{"formula": "Ru7Rh3", "sg": "P-6m2", "xc": "DFT (LDA)", "volume [Å³/atom]": 13.1}
{"formula": "Pd2GeSi", "sg": "P21/m", "xc": "PET-OMat-S (machine-learned potential)", "volume [Å³/atom]": 15.9}